Calculated properties

With TASK, we obtain for a Bi atom occupying a Te lattice site (Bi_Te) (next to 4 Cd) in Mg3Cd3Se4Te2 [P3m1] (on 1 of 8 sublattice sites) (remark: doubtful: the moment doesn't fit the electron count, so bands are partly filled on this k-mesh) a total spin magnetic moment of the cell of 0.840 μB and a largest local magnetic moment (spin contribution) of 0.259 μB.